First-principles data

When Sc2S (P63/mmc) is calculated with r²SCAN, the bulk elastic modulus is 78 GPa. When LiLaNi (Cmcm) is calculated with r²SCAN, the bulk elastic modulus is 30 GPa. When CuGe64 (R-3m) is calculated with r²SCAN, the bulk elastic modulus is 68 GPa. We ran r²SCAN on Ru2B3 (P63/mmc) and found that its bulk elastic modulus is 316 GPa. We ran r²SCAN on GeIr2Sr2 (C2/c) and found that its bulk elastic modulus is 88 GPa. When CoFe3 (P4/mmm) is calculated with r²SCAN, the bulk elastic modulus is 198 GPa. We ran r²SCAN on Mg2N3Nb (P2_1/c) and found that its bulk elastic modulus is 167 GPa. We ran r²SCAN on AsCuGa2Se2 (Cm) and found that its bulk elastic modulus is 68 GPa. We ran r²SCAN on Cu2Mn3NiO8 (R-3m) and found that its bulk elastic modulus is 177 GPa. When Cu2O11Ta4 (C2/c) is calculated with r²SCAN, the bulk elastic modulus is 195 GPa. We ran r2SCAN+U on Mn16SnSi15O48 (P1) and found that its bulk elastic modulus is 93 GPa. We ran r²SCAN on C2F5LaN4Sr3 (Cm) and found that its bulk elastic modulus is 83 GPa. We ran r²SCAN on Mo3Nb (Fm-3m) and found that its bulk elastic modulus is 249 GPa. We ran r2SCAN+rVV10 on Ho4Se3 (R-3m) and found that its bulk elastic modulus is 77 GPa. When GeIn4Sb4 (I4/m) is calculated with r2SCAN+rVV10, the bulk elastic modulus is 36 GPa. We ran r2SCAN+rVV10 on Ag4InMg3 (R-3m) and found that its bulk elastic modulus is 79 GPa. When Li4S8Zr3 (R-3m) is calculated with r²SCAN, the bulk elastic modulus is 50 GPa. When GeNaO4Sm (Pnma) is calculated with r²SCAN, the bulk elastic modulus is 90 GPa. We ran r²SCAN on Zr2TiC2 (C2/m) and found that its bulk elastic modulus is 174 GPa. When Zr2Pd2Au (Cmcm) is calculated with r²SCAN, the bulk elastic modulus is 150 GPa. When Ga6Mn2Zr3 (Pmmn) is calculated with r²SCAN, the bulk elastic modulus is 103 GPa. We ran r2SCAN+rVV10 on Ag8Cu8Se32Sn7WZn8 (I-4) and found that its bulk elastic modulus is 63 GPa. We ran r²SCAN on ordered Hf0.25Zr0.75 (P6/mmm) and found that its bulk elastic modulus is 102 GPa. We ran r²SCAN on Ru3Si2Ti (P4/mmm) and found that its bulk elastic modulus is 262 GPa. When OsGe (P213) is calculated with r²SCAN, the bulk elastic modulus is 196 GPa. We ran r²SCAN on ferrocolumbite (FeNb2O6) and found that its bulk elastic modulus is 160 GPa. We ran r2SCAN+rVV10 on SrGaAlSe4 (P4/nbm) and found that its bulk elastic modulus is 36 GPa. We ran r2SCAN+rVV10 on BeCu2GeTe4 (I-42m) and found that its bulk elastic modulus is 59 GPa. When La3Nb8O24 (C2/m) is calculated with r2SCAN+rVV10, the bulk elastic modulus is 192 GPa. We ran r2SCAN+rVV10 on Cs2PSe5 (P-1) and found that its bulk elastic modulus is 14 GPa. When grattarolaite (Fe3O7P) is calculated with r²SCAN, the bulk elastic modulus is 155 GPa. We ran r2SCAN+rVV10 on Sr4SnN4 (P-1) and found that its bulk elastic modulus is 77 GPa.